Compound, Space group, Case, Theory, Remark, Result
L12 MgAg₃, #221, -, PBEsol, not checked against measurements, "total Fermi surface area, summed over both spins 35.7 Å⁻²; average Fermi velocity 13.2 ×10⁵ m/s; g(EF), electronic density of states per atom at the Fermi level 0.288 states/(eV atom)"
clean NiAl(110), -, "Cl atom (bonded to Al of the surface; one of 4 alike) of intact adsorbed SnCl4, 1.08 nm⁻² coverage", r2SCAN ΔSCF on r2SCAN+rVV10 geometries, "not checked against measurements; partly dissociated, with a bond stretched by over 18%; at best metastable, as a reacted form is lower", "Cl 2p3/2 XPS chemical shift referenced to Cl bonded to Sn in the free SnCl₄ molecule after addition of the adsorbate-free surface's work function -3.39 eV; initial-state Cl 2p3/2 chemical shift referenced to Sn-bonded Cl in the free SnCl₄ molecule, after adding the surface's pre-adsorption work function -0.82 eV; final-state component ΔE_final of the Cl 2p3/2 shift from Cl bonded to Sn in SnCl₄ gas, after addition of the work function of the surface without adsorbate -2.57 eV"
gas-phase dissociative electron attachment e⁻ + Ti(NH2)3(NMe2) → Ti(NH2)3 + NMe2⁻, -, -, r2SCAN-D4//ωB97X-D3(BJ), not checked against measurements, thermodynamic threshold energy at 0 K 2.79 eV
"Si(111), with one H on each top Si atom, after replacing 5.2 H per nm² by F", -, 1.15 nm² cell, r2SCAN+rVV10, -, "⟨q_Bader⟩, added F, CN_Si = 1 -0.87 e; mean length of the F-Si bonds formed by added F with Si coordination number 1 1.609 angstrom"
clean (001) face of TiSi₂ in the C54 structure, -, "N atom (bonded to 2 C and Si) of intact adsorbed SiMe2(NMe2)2, 0.64 nm⁻² coverage", r2SCAN ΔSCF on r2SCAN+rVV10 geometries, "not checked against measurements; the thin slab distorts; the surface is metastable, as it has a lower form", "initial-state part of the N 1s shift (relative to N bonded to 2 C and Si in gaseous SiMe2(NMe2)2, after adding the adsorbate-free surface's work function) 1.48 eV"
pair of neutral Se and Nb atoms in vacuum, -, in the lowest electronic state located, scalar-relativistic r2SCAN, -, HOMO energy at 1.3 Å -3.36 eV; HOMO energy at 1.4 Å -3.97 eV; HOMO energy at 1.5 Å -4.03 eV; HOMO energy at 1.6 Å -3.89 eV; HOMO energy at 1.8 Å -3.93 eV; HOMO energy at 2 Å -4.18 eV
bare Mo(110), -, "reaction iPrOH → C3H7O* + H* (by C-H scission; iPrOH = isopropanol), 1.12 nm² cell", RPBE//r2SCAN+rVV10, r2SCAN+rVV10 missed its lab check on barriers, activation energy from the adsorbed state 0.94 eV; ETS − E(separated reactants) 0.81 eV
CH3NH adsorbed on Ru(0001), -, -, rev-vdW-DF2, -, Bader net charge Q_ads -0.29 e; work function shift on adsorption at 1 adsorbate per 1.02 nm² -0.65 eV; upper end of the adsorbate's harmonic vibrational spectrum 3325 cm-1